Computed values

Compound	Symmetry	System	Method	Calculated band gap [eV]
KLiBr2	Cmcm	(010) surface, 14.5 Å film	HSE06	5.19
triclinic Ti₂Ta₄Nb	P-1	-	HSE12s	0.00
monoclinic Y₃Zn₂Si₄	C2/m	-	r2SCAN	0.00
orthorhombic Y₃AlInN₅	Imm2	-	r2SCAN	1.35
monoclinic HfZr₃V₄C₆N₂	Pm	-	HSE06	0.00
hexagonal La₃RhZn₃Sn₂	P-62m	-	PBEsol+DMFT	0.00
tetragonal Zr₂O	P4₂/mnm	(001) slab, t_film = 8.1 Å	HSE12s	0.00
monoclinic InGaAlP₃	Cc	(010) slab, t_film = 5.9 Å	HISS	1.59